First-principles data

compound, symmetry, system, functional, remark, result
SiH3Cl* → SiH3* + Cl* over Si-terminated NbSi2(10-12) in the presence of 3.9 N(CH3)2 per nm², -, periodic surface cell of 1.53 square nanometres, rev-vdW-DF2, "this method missed its lab check on clean surfaces' barriers; the layer rearranges into a higher form than its reference, and a lower one may exist; any barrier to entering the layer is left out; only an estimate, as no saddle converged", "Ea,app (from the gas-phase reactant) -0.11 eV"
amorphous indium gallium zinc oxide with an atomic ratio of In:Ga:Zn = 1:1:2, -, "In atom (with a share of the trapped electrons; neighbours O at 2.11, 2.12 and 2.39 Å; nearest metal Zn at 2.68 Å; 1.38 Å from the defect) at an O vacancy with one H 4.8 Å away (charge -1; as H on metal; the missing O was bonded to 1 In and 2 Zn; the metals nearest to the vacant site are In at 1.4 Å, Zn at 2.0 Å, Zn at 2.5 Å, Zn at 3.1 Å and Zn at 3.3 Å)", HSE06 ΔSCF on r2SCAN geometries, "not checked against measurements; a learned potential made the glass; metals trap two of the electrons, and in HSE06 such forms are almost never as stable as charge +1; without the cell's charged background, about 0.2 eV higher per unit of positive charge", In 3d core-level shift (CLS) from the mean In binding energy in the pristine film -0.64 eV
amorphous indium gallium zinc oxide with an atomic ratio of In:Ga:Zn = 1:4:1, -, "O atom (bonded to 1 In, 1 Ga and 1 Zn; to 2 In and 1 Ga without the defect; 3.62 Å from the defect) at interstitial H (charge -1; as a hydroxyl; nearest metals Ga at 2.4 Å, Ga at 2.5 Å, Ga at 2.6 Å, Ga at 3.0 Å and In at 3.1 Å)", HSE06 on r2SCAN geometries, "such values missed their lab check; a learned potential made the glass; metals trap two of the electrons, and in HSE06 such forms are almost never as stable as charge +1", ¹⁷O quadrupole coupling constant (C_Q) 5.10 MHz
first transition state in the aqueous oxidation of the Ge-Ge bond of Ge(OH)2F-GeH3 (a cluster model of germanium) by H2O2, -, "3 further explicit waters, etchant at 1 mol/L, multistep oxidation; at this point: Ge-O forms and H transfer", ωB97M-V/SMD//B3LYP-D4, -, "Wiberg index of the scissile Ge–Ge bond to the leaving group 0.90; partial charge on the central Ge from IAO population analysis 1.36 e; charge of the departing Ge atom in the intrinsic atomic orbital basis 0.27 e; WBI(Ge–O, forming) 0.36"
gallium nitride, -, "Mn_Ga–Va_N complex, charge 0, spin 5/2, about Cs symmetry, nucleus: N with 4 Ga at 1.94 to 1.97 Å, 3.16 Å from the atom with the most spin", HSE06, -, atomic p spin population ρp (PAW sphere) 0.015 electrons
Li/Ta co-doped rocksalt GaN with 12.5% Li and 12.5% Ta on the cation sites, -, "stress-free, Ga36Li6Ta6N48 SQS supercell, one configuration", LDA, not checked against measurements, a 4.223 angstrom
clean (100) facet of ZrN, -, "ordered monolayer of the amine C18H39N (R-NH2 → RNH2*, R = octadecyl), molecular coverage 3.82 nm⁻², 2 per periodic cell", r2SCAN+rVV10 on rev-vdW-DF2 geometries, this kind of calculation missed its lab check; such changes were mostly too negative, work-function modification Δϕ due to the coating -1.17 eV
uncovered (110) surface of SnO2 in the rutile structure, -, "reaction Sn* + SiBr4(g) → [1 Si in Sn's place]* + SnBr4(g) at a top Sn atom (originally bonded to 5 O), in-plane supercell area: 1.29 nm2", r2SCAN+rVV10, not checked against measurements; sensitive to the slab's thickness, ΔE_rxn of the conversion -1.31 eV
orthorhombic tantalum(V) nitride, No. 63, "Er_Ta center, Wyckoff position 4c, coordinated by 6 N at an average distance of 2.08 Å", DD-RSH-CAM, this charge state isn't settled, "shortest Er–N separation, defect charge -2 2.19 angstrom; magnitude of the Er displacement from its lattice site for defect charge -2 0.01 angstrom"
aluminum nitride, -, "Si_Al–Y_Al complex, charge 0, spin 1/2, about C1 symmetry, nucleus: Si with 4 N at 1.76 to 1.87 Å, part of the defect and with the most spin", HSE06, the isotropic part lacks core polarization, smallest-magnitude principal value of the ²⁹Si hyperfine tensor -66.6 MHz; median-magnitude eigenvalue of A(²⁹Si) -66.7 MHz; ²⁹Si principal hyperfine coupling constant of largest magnitude -124 MHz
CH3 adsorbed on Ru/Si-terminated CsCl-type RuSi(110) precovered with 2.1 tmm per nm², -, "0.97 nm² cell, tmm: trimethylenemethane", rev-vdW-DF2, this method missed its lab check on clean surfaces, adsorption energy E_ads (negative = bound) -1.90 eV; adsorption energy difference from the bare surface (positive if weaker) -0.06 eV
h-boron nitride, No. 194, "Be_B–C_B complex, 0 charge state, lattice parameters fixed at experimental values", r2SCAN, "such values missed their lab check, which had only other elements", "B 1s binding energy shift from the defect-free crystal in the initial-state approximation, for one atom 2.2 Å from the defect centre (lower value of 2 site types at this distance) -0.07 eV; initial-state B 1s core-level shift (CLS, binding-energy scale) from pristine bulk for one atom in the shell 2.2 Å from the defect center, higher in value of the shell's 2 site classes 0.29 eV; B 1s binding energy shift from the defect-free crystal in the initial-state approximation, for one atom 3.3 Å from the defect centre (lower value of 2 site types at this distance) -0.59 eV; initial-state ΔEB(B 1s) w.r.t. perfect crystal (avg. of 2 atoms at r = 3.3 Å from defect center, higher-valued of 2 site types at this r) 0.57 eV; initial-state B 1s BE shift vs. pristine bulk (one atom, 3.4 Å from defect center) -0.59 eV; B 1s binding energy shift from the defect-free crystal in the initial-state approximation, for one atom 3.8 Å from the defect centre (lower value of 2 site types at this distance) -0.68 eV"
reactant complex of the gas-phase ligand exchange Zr(N(CH3)2)4 + SiH2Cl2 → Zr(N(CH3)2)3Cl + SiH2ClN(CH3)2, -, in the singlet electronic state, ωB97X-D3(BJ), -, "ΔS(298 K, 1 bar) relative to separated reactants -216.6 J/(mol K); Zr···Si separation in the additional bonding contact between the reactants 2.94 angstrom; bond order (Mayer) of the additional Zr···Si bonding interaction between the reactants 0.20; Zr···H separation in the additional bonding contact between the reactants 2.06 angstrom; bond order (Mayer) of the additional Zr···H bonding interaction between the reactants 0.31; net Hirshfeld charge on the first reactant moiety 0.16 e"
fluorinated (-111) surface of monoclinic HfO2 with 18.3 F atoms per nm², -, "reaction Hf(CH3COO)* + 3 F* → Hf vacancy + HfF3(CH3COO)(g) at a top Hf atom (originally bonded to 6 F; already out on the surface, 6.3 Å from its lattice site), after surface restructuring, in a cell of 1.31 nm²", r2SCAN+rVV10, "not checked against measurements; the surface has many rebuilt forms, and lower ones may exist; the surface is metastable, as it has a lower form", energy required for desorption of the etch product 3.27 eV
zincblende ZnS(110) surface with one H2S adsorbed per surface Zn atom and 1/3 of the molecules dissociated to SH + H, -, "band of the antisymmetric S-H stretch of hydrogen-bonded SH2 bonded to Zn (one mode per cell) at the reacting site after the step S-H* + MoO2Cl2 → S-MoO2Cl* + HCl, slab model with a cell area of 1.2 nm²", PBEsol, the product may have lower forms, average interatomic distance in the bonds that stretch 1.397 angstrom
amorphous In-Ga-Zn oxide (In:Ga:Zn = 1:3:2), -, "In atom (bonded to 5 O; 2.68 Å from the defect) at an O vacancy (charge +2; the missing O was bonded to 1 In, 1 Ga and 2 Zn; nearest metals Ga at 2.0 Å, Zn at 2.1 Å, Zn at 2.5 Å, In at 2.7 Å and Ga at 3.5 Å)", LAK on r2SCAN geometries, "such values missed their lab check, which had only other elements; a learned potential made the glass; includes a lasting rearrangement of the glass", ¹¹⁵In C_Q -340 MHz